Relaxed structures from a DFT study of Ta on Rh's site at the antiphase boundary on (110) in RhAl (Pm-3m)

They can include metastable forms and reference structures, such as a clean host or a free molecule. Learned potentials proposed many of the starting structures, and made any amorphous part.

A guest at one site (Al66Rh65Ta), relaxed in r2SCAN:
132
Lattice="0 8.4251 0 -8.9361 0 0 -1.4894 0.828 23.3657" pbc="T T T"
Rh -8.933 1.671 0.918
Rh -5.955 1.672 0.918
Rh -2.976 1.672 0.919
Al -7.444 3.778 0.92
Al -4.466 3.779 0.919
Al -1.486 3.779 0.919
Rh -8.933 5.885 0.92
Rh -5.955 5.885 0.92
Rh -2.976 5.885 0.916
Al -7.444 7.99 0.922
Al -4.465 7.99 0.922
Al -1.486 7.99 0.922
Al -7.444 1.676 3.028
Al -4.467 1.675 3.026
Al -1.486 1.675 3.026
Rh -8.934 3.783 3.015
Rh -5.955 3.783 3.015
Rh -2.976 3.785 3.013
Al -7.444 5.888 3.03
Al -4.465 5.89 3.027
Al -1.488 5.89 3.027
Rh -8.933 7.995 3.02
Rh -5.956 7.995 3.02
Rh -2.976 7.994 3.016
Rh -8.936 1.684 5.111
Rh -5.955 1.684 5.111
Rh -2.977 1.675 5.105
Al -7.445 3.784 5.132
Al -4.458 3.784 5.126
Al -1.497 3.784 5.126
Rh -8.934 5.89 5.118
Rh -5.956 5.89 5.117
Rh -2.977 5.896 5.115
Al -7.445 8.001 5.14
Al -4.469 7.998 5.136
Al -1.485 7.998 5.136
Rh -8.949 3.765 7.191
Rh -5.943 3.766 7.191
Rh -2.979 3.773 7.195
Rh -8.939 8.017 7.203
Rh -5.952 8.016 7.204
Rh -2.978 7.996 7.202
Al -7.444 1.671 7.258
Al -4.454 1.674 7.257
Al -1.501 1.675 7.257
Al -7.445 5.907 7.251
Al -4.459 5.887 7.257
Al -1.495 5.887 7.256
Al -7.446 3.886 9.235
Rh -2.976 1.609 9.307
Rh -2.975 5.782 9.3
Rh -8.953 5.869 9.275
Rh -5.937 5.867 9.276
Rh -8.895 1.646 9.373
Rh -5.993 1.644 9.375
Al -4.477 3.735 9.389
Al -1.479 3.736 9.388
Al -7.445 7.947 9.399
Al -4.433 7.926 9.371
Al -1.523 7.927 9.37
Ta -7.448 2.369 11.45
Al -2.974 0.458 11.614
Al -2.974 4.586 11.611
Al -8.916 4.718 11.587
Al -5.968 4.715 11.589
Al -9.077 8.693 11.647
Al -5.807 8.696 11.648
Rh -4.569 2.555 11.7
Rh -1.379 2.555 11.701
Rh -4.418 6.731 11.706
Rh -1.534 6.731 11.707
Rh -7.442 6.788 11.701
Al -2.975 2.489 13.707
Al -8.93 6.696 13.736
Al -5.955 6.695 13.736
Al -8.956 2.498 13.806
Al -5.929 2.498 13.804
Rh -7.442 4.562 13.769
Rh -4.46 4.583 13.789
Rh -1.487 4.582 13.79
Al -2.975 6.691 13.756
Rh -4.448 8.808 13.813
Rh -1.499 8.809 13.813
Rh -7.441 8.858 13.758
Rh -7.442 2.482 15.896
Rh -4.455 2.483 15.898
Rh -1.491 2.483 15.9
Al -8.928 4.593 15.856
Al -5.956 4.592 15.855
Al -2.974 4.588 15.857
Rh -7.442 6.701 15.87
Rh -4.469 6.691 15.879
Rh -1.48 6.692 15.88
Al -8.926 8.801 15.859
Al -5.959 8.801 15.859
Al -2.975 8.8 15.877
Al -8.933 2.487 17.975
Al -5.951 2.486 17.975
Al -2.975 2.487 17.983
Rh -7.443 4.593 17.977
Rh -4.464 4.594 17.981
Rh -1.485 4.594 17.981
Al -8.93 6.698 17.969
Al -5.956 6.699 17.969
Al -2.975 6.697 17.969
Rh -7.443 8.804 17.981
Rh -4.465 8.801 17.983
Rh -1.484 8.801 17.983
Rh -7.443 2.49 20.082
Rh -4.465 2.49 20.082
Rh -1.485 2.49 20.081
Al -8.933 4.597 20.076
Al -5.954 4.597 20.076
Al -2.975 4.597 20.077
Rh -7.443 6.702 20.079
Rh -4.465 6.702 20.081
Rh -1.486 6.702 20.08
Al -8.932 8.808 20.079
Al -5.955 8.809 20.078
Al -2.976 8.808 20.078
Al -8.933 2.495 22.183
Al -5.955 2.495 22.183
Al -2.975 2.495 22.183
Rh -7.444 4.602 22.182
Rh -4.465 4.601 22.182
Rh -1.486 4.601 22.181
Al -8.933 6.707 22.182
Al -5.955 6.707 22.182
Al -2.975 6.707 22.182
Rh -7.444 8.813 22.183
Rh -4.465 8.815 22.183
Rh -1.486 8.813 22.182

A guest at one site (Al66Rh65Ta, net moment 0.6 μB), relaxed in r2SCAN:
132
Lattice="0 8.4251 0 -8.9361 0 0 -1.4894 0.828 23.3657" pbc="T T T"
Rh -8.933 1.664 0.919
Rh -5.955 1.664 0.92
Rh -2.976 1.664 0.919
Al -7.444 3.77 0.924
Al -4.466 3.77 0.924
Al -1.486 3.77 0.924
Rh -8.933 5.877 0.92
Rh -5.954 5.877 0.921
Rh -2.976 5.877 0.922
Al -7.444 7.983 0.923
Al -4.465 7.983 0.924
Al -1.486 7.983 0.924
Al -7.444 1.667 3.027
Al -4.466 1.667 3.026
Al -1.486 1.667 3.026
Rh -8.933 3.775 3.015
Rh -5.954 3.775 3.015
Rh -2.976 3.773 3.015
Al -7.444 5.879 3.03
Al -4.466 5.879 3.031
Al -1.486 5.879 3.03
Rh -8.934 7.986 3.014
Rh -5.955 7.986 3.014
Rh -2.976 7.987 3.015
Rh -8.935 1.67 5.104
Rh -5.954 1.67 5.104
Rh -2.977 1.67 5.106
Al -7.444 3.776 5.135
Al -4.466 3.776 5.135
Al -1.487 3.776 5.134
Rh -8.933 5.881 5.11
Rh -5.956 5.881 5.11
Rh -2.977 5.881 5.108
Al -7.444 7.985 5.131
Al -4.468 7.985 5.13
Al -1.485 7.985 5.13
Al -7.444 1.663 7.234
Al -4.455 1.663 7.248
Al -1.497 1.663 7.248
Rh -8.934 3.772 7.19
Rh -5.955 3.772 7.19
Rh -2.976 3.773 7.192
Rh -8.934 7.979 7.184
Rh -5.955 7.978 7.185
Rh -2.977 7.977 7.182
Al -7.444 5.874 7.271
Al -4.469 5.871 7.263
Al -1.482 5.872 7.263
Rh -8.934 1.613 9.25
Rh -5.952 1.612 9.25
Rh -2.975 1.591 9.293
Rh -8.932 5.82 9.313
Rh -5.953 5.82 9.314
Rh -2.974 5.808 9.297
Al -4.449 7.921 9.339
Al -1.505 7.92 9.338
Al -7.444 3.726 9.374
Al -4.465 3.721 9.371
Al -1.488 3.722 9.371
Al -7.444 7.93 9.369
Al -9.065 0.527 11.445
Al -5.823 0.527 11.451
Al -2.974 0.464 11.62
Al -8.925 4.677 11.599
Al -5.958 4.677 11.6
Al -2.975 4.711 11.597
Rh -7.444 2.56 11.717
Rh -4.436 2.618 11.677
Rh -1.515 2.62 11.677
Rh -4.481 6.813 11.692
Rh -1.47 6.813 11.692
Rh -7.443 6.901 11.821
Ta -7.45 8.728 13.612
Al -2.976 2.463 13.734
Al -8.982 2.57 13.72
Al -5.905 2.565 13.719
Al -2.975 6.746 13.726
Rh -7.442 4.621 13.789
Rh -4.43 4.594 13.806
Rh -1.52 4.593 13.807
Al -9.051 6.596 13.799
Al -5.836 6.6 13.8
Rh -4.496 8.825 13.809
Rh -1.448 8.827 13.808
Rh -7.444 2.459 15.853
Rh -4.46 2.485 15.895
Rh -1.49 2.485 15.895
Al -8.926 4.586 15.875
Al -5.961 4.585 15.874
Al -2.975 4.583 15.884
Rh -7.443 6.707 15.892
Rh -4.443 6.69 15.915
Rh -1.506 6.69 15.915
Al -8.96 8.797 15.914
Al -5.928 8.797 15.91
Al -2.976 8.807 15.855
Al -8.928 2.484 17.97
Al -5.96 2.484 17.969
Al -2.976 2.483 17.979
Rh -7.443 4.585 17.989
Rh -4.468 4.585 17.993
Rh -1.484 4.585 17.993
Al -8.93 6.691 17.979
Al -5.957 6.692 17.978
Al -2.976 6.693 17.998
Rh -7.444 8.802 17.995
Rh -4.461 8.802 17.998
Rh -1.491 8.802 17.999
Rh -7.444 2.484 20.084
Rh -4.466 2.485 20.088
Rh -1.486 2.485 20.088
Al -8.932 4.59 20.086
Al -5.955 4.59 20.086
Al -2.976 4.589 20.086
Rh -7.444 6.696 20.087
Rh -4.467 6.696 20.09
Rh -1.485 6.695 20.091
Al -8.933 8.804 20.086
Al -5.954 8.805 20.086
Al -2.976 8.805 20.093
Al -8.933 2.488 22.186
Al -5.955 2.488 22.186
Al -2.976 2.489 22.186
Rh -7.444 4.594 22.188
Rh -4.466 4.595 22.188
Rh -1.486 4.595 22.188
Al -8.932 6.701 22.189
Al -5.955 6.701 22.189
Al -2.976 6.7 22.189
Rh -7.444 8.807 22.186
Rh -4.466 8.807 22.188
Rh -1.486 8.807 22.188

A guest at one site (Al66Rh65Ta, net moment 2.2 μB), relaxed in r2SCAN:
132
Lattice="0 8.4251 0 -8.9361 0 0 -1.4894 0.828 23.3657" pbc="T T T"
Rh -8.933 1.666 0.927
Rh -5.955 1.666 0.926
Rh -2.976 1.666 0.927
Al -7.444 3.772 0.929
Al -4.466 3.772 0.929
Al -1.486 3.772 0.929
Rh -8.934 5.878 0.926
Rh -5.955 5.878 0.929
Rh -2.976 5.878 0.926
Al -7.444 7.984 0.93
Al -4.465 7.984 0.93
Al -1.486 7.984 0.929
Al -7.444 1.665 3.035
Al -4.466 1.665 3.035
Al -1.487 1.665 3.035
Rh -8.934 3.772 3.02
Rh -5.955 3.772 3.021
Rh -2.976 3.772 3.02
Al -7.444 5.878 3.035
Al -4.466 5.877 3.035
Al -1.486 5.877 3.035
Rh -8.934 7.985 3.02
Rh -5.955 7.985 3.021
Rh -2.976 7.985 3.02
Rh -8.934 1.663 5.112
Rh -5.956 1.663 5.112
Rh -2.977 1.664 5.112
Al -7.444 3.768 5.14
Al -4.466 3.768 5.14
Al -1.487 3.768 5.14
Rh -8.934 5.876 5.113
Rh -5.956 5.876 5.113
Rh -2.977 5.876 5.111
Al -7.445 7.981 5.141
Al -4.466 7.981 5.14
Al -1.487 7.981 5.14
Rh -8.934 3.758 7.192
Rh -5.956 3.757 7.192
Rh -2.977 3.759 7.192
Rh -8.934 7.97 7.193
Rh -5.955 7.971 7.193
Rh -2.976 7.971 7.191
Al -7.444 1.65 7.262
Al -4.466 1.651 7.263
Al -1.486 1.651 7.262
Al -7.444 5.864 7.266
Al -4.464 5.864 7.262
Al -1.487 5.864 7.262
Rh -8.931 1.577 9.29
Rh -5.956 1.577 9.29
Rh -2.974 1.574 9.288
Rh -8.937 5.789 9.292
Rh -5.949 5.789 9.291
Rh -2.975 5.795 9.292
Al -7.444 3.704 9.373
Al -4.464 3.702 9.368
Al -1.49 3.703 9.368
Al -7.445 7.91 9.374
Al -4.468 7.914 9.375
Al -1.486 7.914 9.376
Al -8.925 0.458 11.596
Al -5.961 0.458 11.596
Al -2.975 0.455 11.593
Al -8.93 4.678 11.597
Al -5.956 4.678 11.597
Al -2.976 4.684 11.59
Rh -7.444 2.589 11.655
Rh -4.443 2.585 11.657
Rh -1.511 2.585 11.655
Rh -7.446 6.79 11.67
Rh -4.47 6.799 11.678
Rh -1.483 6.8 11.678
Al -8.992 2.519 13.629
Al -5.898 2.519 13.633
Al -2.976 2.511 13.731
Al -8.923 6.725 13.707
Al -5.965 6.725 13.706
Al -2.976 6.727 13.708
Rh -7.443 4.618 13.791
Rh -4.452 4.627 13.776
Rh -1.499 4.627 13.776
Rh -7.443 8.837 13.8
Rh -4.456 8.822 13.781
Rh -1.494 8.822 13.781
Ta -7.443 2.485 15.836
Rh -4.476 2.494 15.882
Rh -1.473 2.495 15.88
Al -2.975 4.574 15.853
Al -8.979 4.671 15.853
Al -5.907 4.67 15.853
Rh -7.443 6.71 15.879
Rh -4.442 6.706 15.883
Rh -1.508 6.706 15.883
Al -8.989 8.741 15.862
Al -5.897 8.741 15.863
Al -2.975 8.843 15.854
Al -8.971 2.493 18.032
Al -5.914 2.493 18.035
Al -2.975 2.493 17.956
Rh -7.443 4.601 17.99
Rh -4.455 4.604 17.994
Rh -1.494 4.604 17.994
Al -8.923 6.705 17.982
Al -5.963 6.705 17.983
Al -2.975 6.704 17.981
Rh -7.443 8.809 17.993
Rh -4.453 8.803 17.997
Rh -1.496 8.803 17.998
Rh -7.443 2.492 20.105
Rh -4.456 2.492 20.1
Rh -1.493 2.492 20.1
Al -8.928 4.602 20.084
Al -5.958 4.603 20.084
Al -2.975 4.602 20.087
Rh -7.443 6.705 20.106
Rh -4.466 6.704 20.092
Rh -1.485 6.704 20.093
Al -8.928 8.807 20.085
Al -5.958 8.807 20.085
Al -2.975 8.807 20.09
Al -8.933 2.493 22.194
Al -5.954 2.493 22.194
Al -2.975 2.493 22.201
Rh -7.444 4.6 22.195
Rh -4.464 4.6 22.192
Rh -1.486 4.6 22.192
Al -8.933 6.705 22.195
Al -5.954 6.705 22.194
Al -2.976 6.705 22.191
Rh -7.444 8.812 22.196
Rh -4.465 8.811 22.193
Rh -1.486 8.811 22.193

A guest at one site (Al66Rh65Ta, net moment 2.3 μB), relaxed in r2SCAN:
132
Lattice="0 8.4251 0 -8.9361 0 0 -1.4894 0.828 23.3657" pbc="T T T"
Rh -8.942 1.666 0.942
Rh -5.955 1.666 0.946
Rh -2.967 1.666 0.942
Al -7.44 3.776 0.933
Al -4.47 3.776 0.933
Al -1.487 3.776 0.936
Rh -8.932 5.879 0.935
Rh -5.955 5.879 0.949
Rh -2.977 5.879 0.935
Al -7.44 7.98 0.933
Al -4.47 7.98 0.933
Al -1.487 7.98 0.936
Al -7.444 1.665 3.046
Al -4.466 1.665 3.046
Rh -8.934 3.772 3.03
Rh -5.955 3.773 3.032
Rh -2.976 3.772 3.03
Al -7.445 5.877 3.047
Al -4.465 5.877 3.047
Al -1.487 5.877 3.043
Rh -8.934 7.984 3.03
Rh -5.955 7.984 3.032
Rh -2.976 7.984 3.03
Al -1.487 1.665 3.053
Rh -8.934 1.663 5.123
Rh -5.956 1.663 5.123
Rh -2.978 1.663 5.123
Al -1.487 3.768 5.15
Rh -8.935 5.875 5.122
Rh -5.956 5.875 5.125
Rh -2.977 5.875 5.123
Al -1.487 7.98 5.15
Al -7.445 3.768 5.15
Al -4.467 3.767 5.15
Al -7.444 7.98 5.15
Al -4.467 7.98 5.15
Rh -8.934 3.757 7.203
Rh -5.955 3.756 7.204
Rh -2.977 3.757 7.203
Rh -8.934 7.969 7.203
Rh -5.955 7.97 7.204
Rh -2.977 7.969 7.203
Al -7.444 1.65 7.275
Al -4.466 1.65 7.274
Al -1.487 1.65 7.273
Al -7.444 5.862 7.274
Al -4.466 5.862 7.273
Al -1.486 5.862 7.274
Rh -8.934 1.576 9.301
Rh -5.952 1.576 9.302
Rh -2.974 1.575 9.301
Rh -8.932 5.789 9.302
Rh -5.954 5.789 9.302
Rh -2.975 5.788 9.301
Al -7.444 3.698 9.384
Al -4.466 3.699 9.384
Al -1.487 3.7 9.383
Al -7.445 7.912 9.384
Al -4.466 7.911 9.385
Al -1.487 7.91 9.385
Al -8.932 0.461 11.601
Al -5.954 0.46 11.601
Al -2.975 0.461 11.601
Al -8.931 4.674 11.601
Al -5.955 4.674 11.601
Al -2.975 4.674 11.601
Rh -7.444 2.582 11.68
Rh -4.468 2.584 11.681
Rh -1.486 2.585 11.68
Rh -7.445 6.797 11.68
Rh -4.464 6.797 11.684
Rh -1.488 6.796 11.684
Al -8.932 2.511 13.709
Al -5.955 2.51 13.71
Al -2.975 2.51 13.702
Al -8.932 6.723 13.71
Al -5.955 6.723 13.71
Al -2.975 6.723 13.714
Rh -7.443 4.614 13.778
Rh -4.464 4.616 13.783
Rh -1.485 4.616 13.783
Rh -7.443 8.829 13.779
Rh -4.464 8.828 13.783
Rh -1.485 8.828 13.782
Al -8.927 4.61 15.84
Al -5.959 4.61 15.84
Al -2.975 4.609 15.837
Rh -7.442 6.709 15.849
Al -8.927 8.813 15.84
Al -5.959 8.813 15.84
Al -2.975 8.813 15.838
Rh -7.442 2.497 15.852
Rh -4.454 2.497 15.855
Rh -1.495 2.497 15.855
Rh -4.464 6.71 15.864
Rh -1.485 6.71 15.864
Al -8.977 2.495 17.889
Al -5.91 2.495 17.891
Al -8.922 6.708 17.942
Al -5.964 6.708 17.942
Al -2.975 6.708 17.946
Al -2.975 2.495 17.968
Rh -7.443 4.605 17.962
Rh -4.455 4.61 17.959
Rh -1.495 4.609 17.959
Rh -7.443 8.808 17.963
Rh -4.455 8.804 17.959
Rh -1.495 8.804 17.96
Ta -7.443 2.494 20.074
Rh -4.466 2.493 20.076
Rh -1.484 2.493 20.076
Al -2.975 4.575 20.072
Al -8.979 4.664 20.073
Al -5.908 4.664 20.073
Rh -7.443 6.706 20.076
Rh -4.446 6.706 20.076
Rh -1.505 6.706 20.076
Al -8.978 8.749 20.073
Al -5.908 8.749 20.073
Al -2.975 8.838 20.072
Al -2.976 2.494 22.173
Rh -7.444 4.608 22.196
Rh -4.456 4.609 22.198
Rh -1.496 4.609 22.198
Al -8.925 6.706 22.2
Al -5.963 6.707 22.2
Al -2.975 6.706 22.196
Rh -7.444 8.805 22.197
Rh -4.455 8.804 22.198
Rh -1.496 8.804 22.198
Al -8.977 2.494 22.251
Al -5.91 2.494 22.253

A guest at one site (Al66Rh65Ta, net moment 2.3 μB), relaxed in r2SCAN:
132
Lattice="0 8.4251 0 -8.9361 0 0 -1.4894 0.828 23.3657" pbc="T T T"
Rh -8.943 1.675 0.936
Rh -5.955 1.673 0.934
Rh -2.966 1.675 0.936
Al -7.435 3.772 0.942
Al -4.475 3.772 0.942
Al -1.486 3.772 0.938
Rh -8.943 5.87 0.936
Rh -5.955 5.873 0.934
Rh -2.966 5.87 0.936
Al -1.487 7.985 0.915
Al -7.488 7.985 0.992
Al -4.421 7.985 0.994
Al -7.44 1.669 3.043
Al -4.471 1.669 3.043
Al -1.487 1.669 3.046
Rh -8.933 3.772 3.034
Rh -5.955 3.772 3.048
Rh -2.977 3.772 3.034
Al -7.44 5.873 3.044
Al -4.471 5.873 3.043
Al -1.487 5.873 3.047
Rh -8.943 7.984 3.042
Rh -5.955 7.985 3.046
Rh -2.967 7.984 3.042
Rh -8.935 1.663 5.126
Rh -5.956 1.663 5.13
Rh -2.977 1.663 5.127
Rh -8.934 5.875 5.127
Rh -5.956 5.876 5.13
Rh -2.977 5.875 5.127
Al -7.444 3.767 5.157
Al -4.466 3.767 5.157
Al -1.487 3.767 5.153
Al -7.444 7.98 5.157
Al -4.466 7.98 5.157
Al -1.487 7.98 5.164
Rh -8.935 3.757 7.208
Rh -5.955 3.756 7.21
Rh -2.977 3.757 7.208
Rh -8.933 7.97 7.209
Rh -5.955 7.97 7.21
Rh -2.977 7.969 7.21
Al -7.443 1.65 7.278
Al -4.466 1.65 7.278
Al -1.487 1.65 7.278
Al -7.443 5.862 7.278
Al -4.466 5.862 7.278
Al -1.486 5.862 7.278
Rh -8.932 1.576 9.306
Rh -5.953 1.576 9.307
Rh -2.975 1.576 9.307
Rh -8.933 5.788 9.306
Rh -5.953 5.788 9.308
Rh -2.975 5.788 9.307
Al -7.445 3.699 9.389
Al -4.466 3.698 9.39
Al -1.487 3.698 9.389
Al -7.444 7.911 9.39
Al -4.466 7.911 9.391
Al -1.487 7.911 9.39
Al -8.932 0.461 11.604
Al -5.954 0.461 11.604
Al -2.975 0.461 11.605
Al -8.932 4.674 11.605
Al -5.953 4.673 11.606
Al -2.975 4.674 11.605
Rh -7.445 2.584 11.687
Rh -4.466 2.584 11.688
Rh -1.487 2.585 11.688
Rh -7.445 6.796 11.687
Rh -4.466 6.796 11.688
Rh -1.487 6.797 11.688
Al -8.932 2.51 13.716
Al -5.955 2.51 13.716
Al -2.976 2.511 13.717
Al -8.932 6.723 13.716
Al -5.955 6.723 13.716
Al -2.975 6.722 13.717
Rh -7.443 4.616 13.784
Rh -4.464 4.616 13.787
Rh -1.485 4.616 13.787
Rh -7.443 8.828 13.785
Rh -4.465 8.828 13.785
Rh -1.485 8.828 13.785
Al -8.932 4.605 15.838
Al -5.954 4.605 15.838
Al -2.975 4.605 15.841
Al -8.932 8.818 15.838
Al -5.954 8.818 15.837
Al -2.975 8.818 15.831
Rh -7.443 2.497 15.864
Rh -4.464 2.497 15.868
Rh -1.485 2.498 15.868
Rh -7.443 6.71 15.865
Rh -4.464 6.709 15.868
Rh -1.485 6.709 15.868
Al -2.975 2.499 17.948
Rh -7.443 4.6 17.947
Al -2.975 6.703 17.948
Rh -7.443 8.813 17.949
Al -8.927 2.499 17.951
Al -5.959 2.499 17.951
Rh -4.466 4.6 17.961
Rh -1.485 4.6 17.961
Al -8.928 6.703 17.951
Al -5.959 6.703 17.951
Rh -4.455 8.813 17.953
Rh -1.495 8.813 17.953
Al -8.978 8.812 20
Al -5.91 8.813 20.002
Rh -7.443 2.499 20.06
Rh -4.455 2.502 20.059
Rh -1.496 2.503 20.059
Al -8.923 4.6 20.053
Al -5.964 4.6 20.053
Al -2.976 4.6 20.057
Rh -7.443 6.699 20.061
Rh -4.455 6.697 20.059
Rh -1.496 6.697 20.059
Al -2.975 8.813 20.079
Al -2.976 2.469 22.18
Al -8.979 2.557 22.18
Al -5.909 2.557 22.18
Rh -7.444 4.6 22.18
Rh -4.446 4.6 22.18
Rh -1.505 4.6 22.18
Al -8.979 6.644 22.18
Al -5.909 6.644 22.18
Al -2.976 6.731 22.18
Ta -7.444 8.813 22.18
Rh -4.466 8.813 22.18
Rh -1.486 8.813 22.18
